DFT results

La$_{3}$FeBi (space group Pm$\bar{3}$m, cubic) by r2SCAN+rVV10 -> total DOS at the Fermi energy calculated with SOC 0.73 per eV per atom
WRh3Zn2 (space group P4/mmm) by DFT-r2SCAN -> total DOS at the Fermi energy calculated with SOC 0.55 per eV per atom, binding energy per atom relative to free atoms (SOC included) 4.74 eV atom⁻¹
ScMnPt$_{2}$ (space group I4/mmm, tetragonal) by DFT-r2SCAN -> total DOS at the Fermi energy calculated with SOC 0.34 per eV per atom, binding energy per atom relative to free atoms (SOC included) 5.37 eV atom⁻¹
Bi$_{5}$S$_{8}$ (space group F$\bar{4}$3m, cubic) by r2SCAN+rVV10 -> total DOS at the Fermi energy calculated with SOC 0.24 per eV per atom
Sr$_{2}$YPd$_{4}$Sb$_{3}$ (space group P$\bar{4}$m2, tetragonal) by DFT-r2SCAN -> total DOS at the Fermi energy calculated with SOC 0.57 per eV per atom
Pd$_{3}$IrSe$_{8}$ (space group R$\bar{3}$m, rhombohedral) by r2SCAN+rVV10 -> total DOS at the Fermi energy calculated with SOC 0.39 per eV per atom
KPb$_{2}$Cl$_{6}$ (space group P4$_{2}$/mnm, tetragonal) by r2SCAN+rVV10 -> total DOS at the Fermi energy calculated with SOC 0.28 per eV per atom
YSn$_{2}$Te$_{4}$ (space group Cmcm, orthorhombic) by r2SCAN+rVV10 -> total DOS at the Fermi energy calculated with SOC 0.41 per eV per atom
Y3CoGa3Sn2 (space group P-62m) by DFT-r2SCAN -> total DOS at the Fermi energy calculated with SOC 0.34 per eV per atom
RuPt$_{2}$ (space group Cmcm, orthorhombic) by DFT-r2SCAN -> total DOS at the Fermi energy calculated with SOC 1.08 per eV per atom, binding energy per atom relative to free atoms (SOC included) 5.45 eV atom⁻¹
V$_{3}$IrPt$_{2}$ (space group Imma, orthorhombic) by DFT-r2SCAN -> total DOS at the Fermi energy calculated with SOC 0.61 per eV per atom, binding energy per atom relative to free atoms (SOC included) 5.72 eV atom⁻¹
ThIrBi (space group F$\bar{4}$3m, cubic) by r2SCAN+rVV10 -> total DOS at the Fermi energy calculated with SOC 0.00 per eV per atom